cubic SnAuRhTi [#216]; HSE06 hybrid DFT; theoretical band gap Eg 0.00 eV
cubic SiN2 [#205], -1.2% uniaxial strain parallel to [001]; GGA-PBEsol; average electron effective mass 0.65 m_0
HfZrAl4 [F-43m]; MGGAC; reflectivity R(λ = 589 nm) 57.14 %; refractive index at a wavelength of 589 nm 4.039; imaginary refractive index (589 nm) 3.508; refractive index at a wavelength of 193 nm 1.321; imaginary refractive index (193 nm) 2.421
Ca2IrZnO6 [C2/m]; PET-OMat-S (machine-learned potential); lowest ω_opt(Γ) (< 0 if imaginary) 86.54 cm^-1
orthorhombic RhZnSi2 [#59]; r2SCAN meta-GGA (remark: doubtful: it includes the strain energy of another functional's geometry); heat of formation -0.28 eV per atom
CoPt2Ni9 [P-3m1], +1% biaxial strain in the (0001) plane; r2SCAN meta-GGA; magnetic moment per atom 0.82 μ_B/atom
CsRbVF2Br4 [I-4m2]; GGA-PBEsol; heat of formation -1.94 eV per atom
monoclinic ordered IrNiGe1.5Si0.5 [#6], biaxial ε∥ = +3%, (010) plane; GGA-PBEsol; N(E) within ~0.2 eV of EF 0.408 states/eV per atom; E_strain 15.96 meV per atom; avg. in-plane stress (+ = tension) 4.768 GPa